wurtzite CdSe (P63mc) with I on 1.39% of the Se sites (2.4×10²⁰ cm⁻³), periodic array of neutral dopants, at the undoped r2SCAN+rVV10 lattice, no spin-orbit coupling by TASK on r2SCAN geometries (remark: the same calculation in HSE06 missed its lab check) => calculated change in the band gap (undoped host with as many electrons in jellium) -0.020 eV, rise of the absorption edge (undoped host with as many electrons in jellium) 0.759 eV, optical effective mass (undoped host with as many electrons in jellium) 0.274 m_e, unscreened plasma energy (undoped host with as many electrons in jellium) 1.11 eV
surface-hydroxylated anatase TiO$_2$(001) (4.7 OH_t/nm²), O atom (in C11H18OTi; bonded to C and Ti) of the adsorbed product of the step O-H* + O-Ti(C5Me5)(OMe)2* → (O)2Ti(C5Me5)(OMe)* + MeOH (earlier: Ti(C5Me5)(OMe)3 binds at O-H and loses OMe as MeOH), surface coverage 0.78 nm⁻² by r2SCAN on r2SCAN+rVV10 geometries (remark: the real surface's full reconstruction is left out; the product may have lower forms) => Bader charge of O (ground state) -1.12 e, Bader charge of O (with the core hole, counting its charge) -0.69 e, adsorbate's gain of Bader electrons with the core hole (which overstates the charge transfer) 0.19
unsupported ML h-BN, one impact of a neutral 50 eV Ar atom, incident at 30° from the normal, on a line that passes 1.61 Å from B at the top and 0.39 Å from N at the top, slab at 0 K by PBEsol on r2SCAN geometries (remark: not checked against measurements; one trajectory, not a mean) => lasting energy change (of the relaxed slab and whatever left it, at rest, over the untouched slab and the free projectile) 13.11 eV
β-Si$_3$N$_4$(0001) with surface densities of 6.0 nm⁻² for OH and 6.0 nm⁻² for NH, band of the O-H stretch of hydrogen-bonded OH bonded to Si (the higher in wavenumber of 2 such; 2 modes per cell) at the reacting site after the step O-H* + Hf(NMe2)4 → O-Hf(NMe2)3* + HNMe2, 1.5 nm² surface cell by rev-vdW-DF2 (remark: the product may have lower forms) => mean length of the stretching bonds 0.990 Å
two-layer PtSSe on PtS$_2$ heterostructure in the AbC BaC stacking, with S-Pt-Se sequence from the bottom in the top layer, site letters run upward, cations lowercase and anions uppercase, layers constrained to equal in-plane lattice constants by HSE06-D3(BJ) on r2SCAN+rVV10 geometries (remark: not checked against measurements; sensitive to the layer spacing, which this method didn't relax) => energy relative to AbC AcB stacking 2.70 meV per unit cell
rock-salt BaO with 1 Ca for Ba in 16 formula units, stress-free, space group R3m, pseudocubic axes a ≤ b ≤ c by PBEsol on r2SCAN+rVV10 geometries (remark: not checked against measurements) => mean Born effective charge of O along a -2.73 e, mean Born effective charge of O along b -2.73 e, mean Born effective charge of O along c -2.73 e
zinc oxide, Re atom occupying a Zn lattice site, total spin moment of 1 μB in the +4 charge state and 2 μB in the +3 charge state by DD-r2SCAN (remark: an unsure charge correction) => transition level above valence band (+4/+3) 0.34 eV, transition level below conduction band (+4/+3) 3.01 eV
gallium nitride, Ca atom occupying a Ga lattice site, charge 0, spin 1/2, about Cs symmetry, nucleus: N with 3 Ga at 1.96 to 1.98 Å and 1 Ca at 2.26 Å, with the most spin by DD-PBE0 on HSE06 geometries => isotropic ¹⁴N hyperfine coupling a 24.9 MHz, axial ¹⁴N hyperfine coupling b (A∥ = a + 2b) 34.0 MHz, quadrupole coupling eQVzz/h of ¹⁴N 3.55 MHz, net spin on the atom (in its Voronoi cell) 0.717 electrons
amorphous SiO2 with 4.1 OH per nm², reaction (O)2Sn(NMe2)2* + H2O → (O)2Sn(NMe2)(OH)* + HNMe2 (co-reactant's ligand exchange; following O-H* + Sn(NMe2)4 → O-Sn(NMe2)3* + HNMe2 and then O-H* + O-Sn(NMe2)3* → (O)2Sn(NMe2)2* + HNMe2; the grafted Sn is bonded to two O of the surface), 1.45 nm² cell by transition-state theory on rev-vdW-DF2//r2SCAN+rVV10 (remark: r2SCAN+rVV10 missed its lab check on barriers; one patch of a glass that a learned potential made; the products lie above the transition state) => log10 of the rate of crossing the barrier in s⁻¹ (from the gas at 1 Torr, per free site, 100 °C) 4.7, log10 of the rate of crossing the barrier in s⁻¹ (from the gas at 1 Torr, per free site, 200 °C) 4.0, log10 of the rate of crossing the barrier in s⁻¹ (from the gas at 1 Torr, per free site, 300 °C) 3.6, log10 of the rate of crossing the barrier in s⁻¹ (from the gas at 1 Torr, per free site, 400 °C) 3.3, log10 of the rate constant of crossing the barrier in s⁻¹ (from the adsorbed state, 100 °C) 8.2, log10 of the rate constant of crossing the barrier in s⁻¹ (from the adsorbed state, 200 °C) 9.1
a-GaZnO (Ga:Zn = 1:1), O atom (bonded to 1 Ga and 3 Zn; 3.33 Å from the defect) at an O vacancy (charge 0; the missing O was bonded to 1 Ga and 3 Zn; nearest metals Zn at 1.6 Å, Zn at 1.6 Å, Zn at 1.9 Å, Ga at 2.2 Å and Ga at 3.2 Å) by HSE06 on r2SCAN geometries (remark: such values missed their lab check; a learned potential made the glass) => quadrupole coupling C_Q of ¹⁷O -2.58 MHz
amorphous HfO$_2$ with 6.7×10¹⁴ OH/cm², reaction O-H* + ZnEt2 → O-ZnEt* + C2H6 (first ligand exchange), 1.19 nm² supercell by transition-state theory on ωB97M-V//r2SCAN+rVV10 (remark: r2SCAN+rVV10 missed its lab check on barriers; one patch of a glass that a learned potential made) => log10 of the rate constant of crossing the barrier in s⁻¹ (from the adsorbed state, 400 °C) 7.1
alpha-Al2O3 (R-3c), N on O's site next to interstitial Cu, charge +1, spin 1/2, about C1 symmetry, nucleus: Cu with 1 N at 1.90 Å, 5 O at 1.96 to 2.05 Å and 2 Al at 2.22 to 2.25 Å, part of the defect and with the most spin by DD-PBE0 on HSE06 geometries => net spin on the atom (in its Voronoi cell) 0.667 electrons
gaseous ZrF3(NMe2), name: (dimethylamido)trifluorozirconium by binary-encounter-Bethe (BEB) theory on G0W0 levels//ωB97X-D3(BJ) (remark: not checked against measurements) => total electron-impact ionization cross section at 70 eV 15.0 Å², total electron-impact ionization cross section at 100 eV 15.4 Å², total electron-impact ionization cross section at 200 eV 13.1 Å², total electron-impact ionization cross section at 500 eV 8.20 Å², total electron-impact ionization cross section at 1000 eV 5.10 Å²
an O vacancy with added F near the interface of amorphous HfO2 on amorphous SiO2, 2.7 Å into the amorphous HfO2 from interface 1 by TASK (remark: one site in one model; a metastable level in HSE06; the glass itself may hold the carrier; includes a wider rearrangement of the stack; the same calculation in HSE06 missed its lab check) => transition level above valence band of amorphous HfO2 (0/-1) 4.90 eV
a-InZnO (In:Zn = 2:1), Zn atom (bonded to 4 O; to 5 O without the defect; 2.34 Å from the defect) at an O vacancy (charge 0; the missing O was bonded to 3 In and 1 Zn; nearest metals In at 1.7 Å, In at 2.2 Å, Zn at 2.3 Å, In at 2.7 Å and Zn at 3.4 Å) by HSE06 on r2SCAN geometries (remark: such values missed their lab check; a learned potential made the glass; it may ionize in a larger cell) => quadrupole coupling C_Q of ⁶⁷Zn 28.2 MHz
AlH(CH$_3$)$_2$ adsorbed on Al/Cu-terminated η2-CuAl (001) (b < c < a axis convention) by detailed balance with unit sticking on RPBE//rev-vdW-DF2 (remark: the same calculation in rev-vdW-DF2 missed its lab check on binding energies) => log10 of the desorption rate constant in s⁻¹ (200 °C) 8.1, log10 of the desorption rate constant in s⁻¹ (300 °C) 9.8, log10 of the desorption rate constant in s⁻¹ (400 °C) 10.9
diffusion of Co along the fcc Rh Σ5 (310)[001] symmetric tilt GB by RPBE (remark: the same calculation in r2SCAN missed its lab check) => segregation energy from its most stable site in bulk Rh (negative if bound) -0.13 eV
GeSe in non-crystalline form, reaction Ge-Ge + HF → Ge-F + H-Ge of one molecule with one Ge-Ge bond, one bond, 2.62 Å, low-TS site, attacked Ge: 2 Se, 2 Ge, leaving Ge: 1 Se, 2 Ge, at 81° and 101° to the bond by r2SCAN+rVV10 (remark: a learned potential made the glass; other bonds change too) => zero-point correction to the transition-state energy (relative to the free gas and the empty glass) -0.09 eV, zero-point correction to the reaction energy (from the free gas and the empty glass) -0.01 eV
β-ZrF$_4$(100) plus one ZrF$_4$ formula unit, reaction Zr* + en(g) → Zr(en)* (en = ethylenediamine) at the added Zr atom (originally bonded to 6 F), 1.54 nm² supercell by HSE06-D3(BJ)//r2SCAN+rVV10 (remark: not checked against measurements) => reaction energy of the ligand's uptake -3.09 eV
fluorinated rutile SnO2(110), with 9.3 F per nm², ligand transfer F* + Hacac → acac* + HF, which hands acac to a top Sn atom (originally bonded to 5 O and 1 F), 1.29 nm² cell by r2SCAN+rVV10 (remark: its electronic state is in doubt; sensitive to the slab's thickness; the product has a lower form) => zero-point correction to the reaction energy (from the separated reactants to the separated products) -0.12 eV
the reaction chd* → cyclo[CH2CHCHCHCHCH]* + H* on Ru(0001) precovered with 4.9 C2H5 per nm², 1.02 nm² cell, chd: 1,3-cyclohexadiene by harmonic transition-state theory on rev-vdW-DF2 (remark: this method missed its lab check on clean surfaces' barriers; the layer has a lower arrangement that the search missed; the layer rearranges into a higher form than its reference, and a lower one may exist; the search may have missed a lower arrangement of the layer; may be too fast, as any rise to the separated fragments isn't counted) => log10 of the forward rate constant in s⁻¹ (200 °C) 11.4, log10 of the forward rate constant in s⁻¹ (300 °C) 11.7, log10 of the forward rate constant in s⁻¹ (400 °C) 12.0
ZnInGaO4 (R3m), vacancy on O's site, ordered model, (1 Ga + 3 Zn)-coordinated O site, neutral, 1e20 defects/cm³, averaged over directions by PBEsol (partly with r2SCAN force constants) + T-matrix and Boltzmann transport (remark: the same calculation in r2SCAN missed its lab check; the real, disordered material conducts heat much less well; probably a little high, from the phonon mesh; a lower structure may have been missed; this charge state may not be the stable one) => added thermal resistivity at 300 K 14 m K/kW
zinc-blende GaAs (F-43m), As on Ga's site next to B on Ga's site, charge 0, atom: Ga with 4 As at 2.44 to 2.49 Å, 4.0 Å from the defect by r2SCAN => Bader charge of Ga (ground state) 0.66 e, change in the Bader charge of Ga (from the perfect crystal) -0.01 e
threefold-coordinated Ge with two Si and one Ge neighbours and an unpaired dangling bond, near SiO$_2$ on relaxed Si$_{0.5}$Ge$_{0.5}$(001), 0.5 Å into the Si0.5Ge0.5 from interface 2, total charge 0, reaction: Ge• + NH3 → Ge-NH2 + H by r2SCAN+rVV10 (remark: one path at one site in one model; the bonds that change differ from those named; the released atom ends up bonded, not free; not checked against measurements) => energy of the transition state relative to the neutral dangling bond alone and NH3 in the gas 0.65 eV, energy of the final state relative to the neutral dangling bond alone and NH3 in the gas 0.26 eV
surface step AlH(CH$_3$)$_2$(ads) → AlH(CH$_3$)(ads) + CH$_3$(ads) on Al/Ni-terminated NiAl(110) with a preadsorbed CH$_3$ coverage of 7.5 nm⁻², supercell area of 0.94 nm² by optB88-vdW//rev-vdW-DF2 (remark: the same calculation in rev-vdW-DF2 missed its lab check on clean surfaces' barriers; the barrier may be far too high, as the path may not begin at the reactant's lowest pose; counts from the reactant's rearranged layer; the top may be too high, as its layer is in a higher form than the reactant's) => energy of the transition state relative to the gas-phase reactant -0.30 eV, energy of the transition state less that on the clean surface, both relative to the gas 0.99 eV
OH/H-terminated Si(100)-(2×1) (one of each per dimer, all OH on the same side of the dimer row), C atom (in C12H31MoN4; bonded to 3 H and N; C-N 1.46 Å; one of 2 alike) of reacted Mo(NtBu)2(NMe2)2 (turned into C12H31MoN4 (with H from the slab, on O)), surface coverage 0.42 nm⁻² by HSE06 ΔSCF on r2SCAN+rVV10 geometries (remark: not checked against measurements; the surface is metastable, as it has a lower form; other products may be lower) => core-level C 1s binding-energy shift (relative to C bonded to 3 H and N in gaseous Mo(NtBu)2(NMe2)2) -1.22 eV
aqueous conversion of [Hf(C2H5O2)(OH)(H2O)6]²⁺ (dodecahedral, singlet, ligand bound by 1 alcohol O, protonated at alcohol O) to [Hf(C2H5O2)(OH)(H2O)4]²⁺ (octahedral, singlet, ligand bound by 1 alcohol O, protonated at alcohol O), balanced by liquid water; ligand, in any protonation state: ethylene glycol by PBE0-D3(BJ)/SMD//B3LYP-D4 with no outer waters (remark: not checked against measurements) => standard Gibbs energy change at 25 °C -15.9 kJ/mol
COH(a) → OH(a) + C(a) on the iridium (100) surface by r2SCAN+rVV10//rev-vdW-DF2 (remark: the same calculation in rev-vdW-DF2 missed its lab check) => activation barrier from the adsorbed reactant 1.41 eV
bare Cu(100), ordered monolayer of the carboxylic acid C7H5F9O2 (R-COOH → RCOO* + ½ H2, R = 1H,1H,2H,2H-perfluorohexyl), 2.25 molecules per nm², 1 per cell by r2SCAN+rVV10 on rev-vdW-DF2 geometries (remark: this kind of calculation missed its lab check; such changes were mostly too negative) => change in work function on coating -0.03 eV
polar orthorhombic (Pca21) Hf$_{0.5}$Zr$_{0.5}$O$_2$, Hf$_{16}$Zr$_{16}$O$_{64}$ SQS supercell, one configuration, matched to the polar phase's (011) plane at -3% biaxial strain, own lowest-energy orientation by r2SCAN (remark: not checked against measurements) => shortest edge of the pseudocubic cell 5.064 Å, middle edge of the pseudocubic cell 5.068 Å, longest edge of the pseudocubic cell 5.109 Å
bare monoclinic-phase ZrO$_2$ ($\bar{1}$11) substrate, surface Zr atom (bonded to 5 O, and to C of the adsorbate; 0.9 Å below the adsorbate-free surface's top heavy atom) beside the adsorbed product of the step ZnEt* → Zn* + Et* (earlier: ZnEt2 dissociates at its bond to Et), surface coverage 0.75 nm⁻² by HSE06 ΔSCF on r2SCAN+rVV10 geometries (remark: its lab check passed, but had no case like this; the product may have lower forms; less sure for a transition metal in a compound) => core-level Zr 3d5/2 binding-energy shift (relative to the substrate's own line) -0.05 eV
amorphous InGaZnO_x (In/Ga/Zn molar ratio 2/1/1), random O atom, pristine structure by r2SCAN with a full core hole (remark: such values missed their lab check; a learned potential made the glass) => onset of the O K-edge absorption (where the cross-section reaches 0.25 Mb, with 1 eV broadening, calibrated to ZnO's measured peak, mean over the 5 sites where it's bonded to 1 In, 1 Ga and 1 Zn) 531.73 eV, centroid of the O K-edge absorption (over 528 to 548 eV, with 1 eV broadening, calibrated to ZnO's measured peak, mean over 64 sites) 538.42 eV, centroid of the O K-edge absorption (over 528 to 548 eV, with 1 eV broadening, calibrated to ZnO's measured peak, lowest of 64 sites) 537.87 eV, centroid of the O K-edge absorption (over 528 to 548 eV, with 1 eV broadening, calibrated to ZnO's measured peak, highest of 64 sites) 539.04 eV, scatter (1σ) of the centroid of the O K-edge absorption (over 64 sites) 0.24 eV, centroid of the O K-edge absorption (over 528 to 548 eV, with 1 eV broadening, calibrated to ZnO's measured peak, mean over the 7 sites where it's bonded to 2 In and 1 Ga) 538.62 eV